a-HfO2 (6.7 OH/nm²), TiCl4 adsorbed, 1.19 nm² cell
functional: transition-state theory on ωB97M-V//r2SCAN+rVV10
remark: not checked against measurements; includes a surface proton's move; one patch of a glass that a learned potential made; the adsorbed molecule has a nearly broken bond
kB T² d ln k_des/dT for molecular desorption at 250 °C: 2.21 eV
log10 k_des (k_des in s⁻¹) for desorption of the intact molecule at 150 °C: -8.0
log10 k_des (k_des in s⁻¹) for desorption of the intact molecule at 250 °C: -2.9
log10 k_des (k_des in s⁻¹) for desorption of the intact molecule at 350 °C: 0.5
log10 k_des (k_des in s⁻¹) for desorption of the intact molecule at 450 °C: 2.9

amorphous Si3N4 surface with 4.3 NH2 nm⁻² and 4.3 NH nm⁻², RuO4 adsorbed on a full inhibitor layer of benzenethiol (bound by PhSH + NH2* → C6H5S* + NH3; 3.4 per nm²), less one molecule per cell,, 1.16 nm² cell
functional: transition-state theory on HSE06-D3(BJ)//r2SCAN+rVV10
remark: not checked against measurements; one patch of a glass that a learned potential made; the slab has a lower form; with estimated vibrations
kB T² d ln k_des/dT for molecular desorption at 250 °C: 0.44 eV
log10 k_des (k_des in s⁻¹) for desorption of the intact molecule at 150 °C: 10.2
log10 k_des (k_des in s⁻¹) for desorption of the intact molecule at 250 °C: 11.2
log10 k_des (k_des in s⁻¹) for desorption of the intact molecule at 350 °C: 11.9

a-Al2O3 (7.2 OH/nm²), bis(cyclopentadienyl)cobalt adsorbed, 1.11 nm² cell
functional: transition-state theory on optB88-vdW//r2SCAN+rVV10
remark: not checked against measurements; one patch of a glass that a learned potential made; the slab has a lower form
kB T² d ln k_des/dT for molecular desorption at 250 °C: 0.90 eV
log10 k_des (k_des in s⁻¹) for desorption of the intact molecule at 150 °C: 6.2
log10 k_des (k_des in s⁻¹) for desorption of the intact molecule at 250 °C: 8.3
log10 k_des (k_des in s⁻¹) for desorption of the intact molecule at 350 °C: 9.6
log10 k_des (k_des in s⁻¹) for desorption of the intact molecule at 450 °C: 10.6

methylated amorphous SiO2 with 2.8 × 10¹⁴ Si-CH3/cm² and 1.4 × 10¹⁴ OH/cm² (SiOCH model), dicarbonyl(cyclopentadienyl)cobalt adsorbed on a full inhibitor layer of bis(dimethylamino)dimethylsilane (bound by SiMe2(NMe2)2 + H* → SiC4H12N* + C2H7N; 0.7 per nm²), 1.45 nm² cell
functional: transition-state theory on HSE06-D3(BJ)//r2SCAN+rVV10
remark: not checked against measurements; one patch of a glass that a learned potential made; the slab may have a lower form; with estimated vibrations
kB T² d ln k_des/dT for molecular desorption at 250 °C: 0.50 eV
log10 k_des (k_des in s⁻¹) for desorption of the intact molecule at 150 °C: 11.2
log10 k_des (k_des in s⁻¹) for desorption of the intact molecule at 250 °C: 12.4

bare tungsten(110), HfCl4 adsorbed on a full inhibitor layer of 1,2,4-triazole (bound by triazole → C2H3N3*; 2.7 per nm²), less one molecule per cell,, 1.48 nm² cell
functional: transition-state theory on r2SCAN+rVV10
remark: not checked against measurements; with estimated vibrations
kB T² d ln k_des/dT for molecular desorption at 250 °C: 3.33 eV
log10 A (s⁻¹), molecular desorption, 250 °C: 18.3
log10 k_des (k_des in s⁻¹) for desorption of the intact molecule at 150 °C: -21.3
log10 k_des (k_des in s⁻¹) for desorption of the intact molecule at 250 °C: -13.7
log10 k_des (k_des in s⁻¹) for desorption of the intact molecule at 350 °C: -8.6

amorphous MoO3 surface bearing 4.1 OH groups per square nanometer, a model of the native oxide on Mo metal, H2O adsorbed on a full inhibitor layer of (dimethylamino)trimethylsilane (bound by SiMe3(NMe2) + H* → SiC3H9* + C2H7N; 2.7 per nm²), 1.46 nm² cell
functional: transition-state theory on ωB97M-V//r2SCAN+rVV10
remark: r2SCAN+rVV10 missed its lab check on layers' densities and losses; one patch of a glass that a learned potential made
kB T² d ln k_des/dT for molecular desorption at 250 °C: 0.29 eV
log10 k_des (k_des in s⁻¹) for desorption of the intact molecule at 150 °C: 12.2
log10 k_des (k_des in s⁻¹) for desorption of the intact molecule at 250 °C: 12.9

bare Mo(110), imidazole adsorbed, 1.12 nm² cell
functional: transition-state theory on r2SCAN+rVV10
kB T² d ln k_des/dT for molecular desorption at 250 °C: 2.55 eV
log10 A (s⁻¹), molecular desorption, 250 °C: 18.6
log10 k_des (k_des in s⁻¹) for desorption of the intact molecule at 150 °C: -11.8
log10 k_des (k_des in s⁻¹) for desorption of the intact molecule at 250 °C: -6.0
log10 k_des (k_des in s⁻¹) for desorption of the intact molecule at 350 °C: -2.1
log10 k_des (k_des in s⁻¹) for desorption of the intact molecule at 450 °C: 0.7

bare TiN(100) slab, RuO4 adsorbed on a full inhibitor layer of butylphosphonic acid (bound by BuPO3H2 → PC4H10O3* + ½ H2; 5.6 per nm²), 1.78 nm² cell
functional: transition-state theory on optB88-vdW//r2SCAN+rVV10
remark: not checked against measurements; its electronic state is in doubt; the adsorbed precursor is ionized, so this holds only at about one per cell; with estimated vibrations
kB T² d ln k_des/dT for molecular desorption at 250 °C: 0.71 eV
log10 k_des (k_des in s⁻¹) for desorption of the intact molecule at 150 °C: 6.9
log10 k_des (k_des in s⁻¹) for desorption of the intact molecule at 250 °C: 8.5
log10 k_des (k_des in s⁻¹) for desorption of the intact molecule at 350 °C: 9.6

Cu2O(100) surface bearing 5.6 bridging OH groups per nm², representing the native oxide of copper, HfCl4 adsorbed on a full inhibitor layer of bis(dimethylamino)dimethylsilane (bound by SiMe2(NMe2)2 + H* → SiC4H12N* + C2H7N; 1.4 per nm²), 1.43 nm² cell
functional: transition-state theory on rev-vdW-DF2//r2SCAN+rVV10
remark: not checked against measurements; with estimated vibrations
kB T² d ln k_des/dT for molecular desorption at 250 °C: 1.22 eV
log10 k_des (k_des in s⁻¹) for desorption of the intact molecule at 150 °C: 3.1
log10 k_des (k_des in s⁻¹) for desorption of the intact molecule at 250 °C: 5.8
log10 k_des (k_des in s⁻¹) for desorption of the intact molecule at 350 °C: 7.7

bare ruthenium(0001), RuO4 adsorbed on a full inhibitor layer of 1,2,4-triazole (bound by triazole → C2H3N3*; 3.8 per nm²), less one molecule per cell,, 1.57 nm² cell
functional: transition-state theory on optB88-vdW//r2SCAN+rVV10
remark: not checked against measurements; with estimated vibrations
kB T² d ln k_des/dT for molecular desorption at 250 °C: 3.62 eV
log10 k_des (k_des in s⁻¹) for desorption of the intact molecule at 150 °C: -25.4
log10 k_des (k_des in s⁻¹) for desorption of the intact molecule at 250 °C: -17.2
log10 k_des (k_des in s⁻¹) for desorption of the intact molecule at 350 °C: -11.6

bare copper(111), RuO4 adsorbed on a full inhibitor layer of acetylacetone (enol) (bound by Hacac → C5H7O2* + ½ H2; 2.7 per nm²), less one molecule per cell,, 1.48 nm² cell
functional: transition-state theory on r2SCAN+rVV10
remark: not checked against measurements; the inhibitors move aside, over an unknown barrier; with estimated vibrations
kB T² d ln k_des/dT for molecular desorption at 250 °C: 4.03 eV
log10 A (s⁻¹), molecular desorption, 250 °C: 17.0
log10 k_des (k_des in s⁻¹) for desorption of the intact molecule at 150 °C: -31.0
log10 k_des (k_des in s⁻¹) for desorption of the intact molecule at 250 °C: -21.8
log10 k_des (k_des in s⁻¹) for desorption of the intact molecule at 350 °C: -15.6

a-TiO2 (4.1 OH/nm²), tricarbonyl(trimethylenemethane)ruthenium adsorbed on a full inhibitor layer of acetic acid (bound by AcOH + OH* → C2H3O2* + H2O; 4.1 per nm²), less one molecule per cell,, 1.46 nm² cell
functional: transition-state theory on ωB97M-V//r2SCAN+rVV10
remark: not checked against measurements; one patch of a glass that a learned potential made; with estimated vibrations
kB T² d ln k_des/dT for molecular desorption at 250 °C: 0.72 eV
log10 k_des (k_des in s⁻¹) for desorption of the intact molecule at 150 °C: 9.0
log10 k_des (k_des in s⁻¹) for desorption of the intact molecule at 250 °C: 10.7
log10 k_des (k_des in s⁻¹) for desorption of the intact molecule at 350 °C: 11.8